{"compound": "ZrSiGe2", "space_group": "P3m1, No. 156", "method": "DFT-PBEsol", "formation energy [eV per atom]": 0.34}
{"compound": "Pb2ZrSnO6", "space_group": "P4/mmm", "method": "mBJ", "electron effective mass [electron masses]": 0.33}
{"compound": "Co2Cu", "space_group": "P-3m1, No. 164", "system": "+1% equibiaxial strain in (0001)", "method": "DFT-PBEsol", "strain normal to the (0001) plane [%]": -0.562}
{"compound": "InN", "space_group": "F-43m", "method": "DFT-HSE06", "theoretical band gap [eV]": 0.35, "experiment": "band gap = 0.61 eV (zincblende, direct)"}